Simulation summary

At the PBEsol level, Ba₄SbTe₂I (No. 3) (remark: doubtful: it relaxed to a cell whose proportions differ from the given one's by over 8%) shows a ΔE relative to the I4/mmm configuration of -1.587 meV per atom.
According to HSE06, Cs₃H₂F (No. 63) has a ΔE relative to the I4/mmm configuration of -0.823 meV per atom.
According to r2SCAN, In₄SiS₃ (No. 47) (remark: doubtful) has a ΔE relative to the I4/mmm configuration of 8.096 meV per atom.
According to LAK, Au₂Cu (No. 69) (I4mm order) (remark: doubtful: it includes the strain energy of another functional's geometry) has a ΔE relative to the I4/mmm configuration of -0.243 meV per atom.
According to RPA@r2SCAN, Pt2Ag (Cmmm) has a ΔE relative to the I4/mmm configuration of 9.091 meV per atom.